Simulation summary

monoclinic hafnium oxide, Vac$_{\mathrm{Hf}}$ center, net spin moment: 1 μB for charge -1, 0 μB for charge -2, metastable defect configuration for charge -1 | DD-r²SCAN (remark: one charge is never the lowest (negative U); the host also self-traps holes; such barriers missed their lab check, and real ones can be far lower) | hole capture barrier from Marcus theory (initial charge state -2) 0.10 eV
diamond cubic Si (Fd-3m), Ag on Si's site next to interstitial H, net spin 2 μB at charge 0 and 1 μB at charge -1 | HISS (remark: the spin is unsure; such barriers missed their lab check, and real ones can be far lower) | Marcus barrier for electron capture in charge state 0 0.15 eV | hole capture barrier from Marcus theory (initial charge state -1) 1.04 eV